DFT results

Task: estimate the r2SCAN result for Mn₃NZn₂ (P4₁32).
Answer: heat of formation -0.29 eV per atom

Task: estimate the r2SCAN + spin-orbit coupling result for Ca₂Na₂S₆U (C2/m).
Answer: spin-orbit-induced spin splitting in the valence band 0.00 meV, valence-band spin-splitting strength αv 0.00 eV Å, CB spin splitting 0.00 meV and conduction-band spin-splitting constant α 0.00 eV Å

Task: estimate the r2SCAN result for Ir₉TiZr₂ (P4/mmm).
Answer: R at λ = 450 nm 60 %, R at λ = 550 nm 54 %, R at λ = 633 nm 50 % and R at λ = 650 nm 50 %

Q: What does r2SCAN + spin-orbit coupling give for FrO₆Te₂ (R-3m)?
A: The spin-orbit-induced spin splitting in the valence band is 0.00 meV, the valence-band spin-splitting strength αv is 0.00 eV Å, the CB spin splitting is 0.00 meV and the conduction-band spin-splitting constant α is 0.00 eV Å.

Q: What does r2SCAN+U give for NaMgUCl6 (P-31c)?
A: The me* in the ab plane is 8.5 m_e and the electron mass parallel to the c-axis is 22 m_e.

Task: estimate the r2SCAN+U+rVV10 result for Rb2WOCl5 (I4mm).
Answer: CBM effective mass 4.00 m_e

Task: estimate the r2SCAN result for Mn3Au7 (C2/m).
Answer: 3d-projected electron count per Mn site in the occupied bands 5.4, normalized first moment of the occupied Mn 3d projected density of states about EF -3.68 eV, 5d-projected electron count per Au site in the occupied bands 9.7 and normalized first moment of the occupied Au 5d projected density of states about EF -4.85 eV

Q: What does r2SCAN give for Fe2NiAu (P4/mmm)?
A: The saturation magnetisation μ_0M_s is 1.52 T and the DOS spin polarization at EF is -44 %.

Q: What does r2SCAN give for ZrTi2Ni3PdAs4 (Pm)?
A: The C46 is 1.4 GPa.

Q: What does r2SCAN give for AlMgS₄Ti (Imma)?
A: The band-gap shift per unit pressure is -25.2 meV/GPa, the computed hydrostatic deformation potential of the gap (dE_g/dlnV) is 2.11 eV, the computed aV (lowest direct gap) is 1.25 eV, the logarithmic volume derivative of the magnetic moment is 0.39 and the bulk modulus −V(∂P/∂V) is 83.6 GPa.

Task: estimate the r2SCAN result for AcCs₂O₆Pu (Fm-3m).
Answer: net magnetization 0.00 μB/atom

Task: estimate the r2SCAN result for AgBa₆Mg₅ (Cmmm).
Answer: shear modulus 9.8 GPa, E 24.7 GPa, Poisson's ratio ν 0.26, density ρ 3.59 g/cm3, bulk modulus −V(∂P/∂V) 17.5 GPa and elastic anisotropy index Aᵁ 2.1

Q: What does r2SCAN give for Ir₂O₇Sr₂ (Fd-3m)?
A: The average spin moment per Ir atom including induced moments is 0.40 μ_B.

Task: estimate the r2SCAN result for GeNi₂Rh₂Si (Pmc2₁).
Answer: avg. Bader vol. (Ni) 10.9 Å3, avg. Bader vol. (Rh) 15.3 Å3, avg. Bader vol. (Ge) 12.0 Å3 and avg. Bader vol. (Si) 9.8 Å3

Q: What does r2SCAN+U give for Mn₄O₁₂Sr₇ (P2₁/c)?
A: The 3d-projected electron count per Mn site in the occupied bands is 5.1, the centre of gravity of the occupied Mn 3d states with respect to the top of the valence band is -3.59 eV, the 2p-projected electron count per O site in the occupied bands is 5.2 and the centre of gravity of the occupied O 2p states with respect to the top of the valence band is -2.73 eV.

Task: estimate the r2SCAN result for Ba3MgTaNbO9 (P3m1).
Answer: C11 270 GPa, C12 84.5 GPa, C13 74.7 GPa, C33 283 GPa, C44 80.2 GPa and C14 13.4 GPa